DFT results

Formula; Case; Method; Remark; Result
the aqueous equilibrium [Sn(NH3)(H2O)5]²⁺ + NH3 ⇌ [Sn(NH3)2(H2O)2]²⁺ + 3 H2O; -; ωB97M-V/SMD//B3LYP-D4 with 12 explicit outer waters; "this method missed its lab check; the method's mean absolute error on like measurements is 1.8 log units"; "log10 of the binding constant at 25 °C 6.3; standard Gibbs energy of reaction at 25 °C -36.1 kJ/mol"
low-density a-InGaZnO₄ model with ρ = 5.53 g·cm⁻³; "O atom (bonded to 2 In and 2 Zn; 2.51 Å from the defect) at an O vacancy holding two H (charge +2; as one H on metal and a hydroxyl; the missing O was bonded to 2 In and 2 Zn; nearest metals In at 1.9 Å, In at 2.1 Å, Zn at 2.4 Å, Zn at 3.1 Å and Ga at 3.6 Å)"; LAK on r2SCAN geometries; "such values missed their lab check; a learned potential made the glass"; quadrupole coupling C_Q of ¹⁷O -2.34 MHz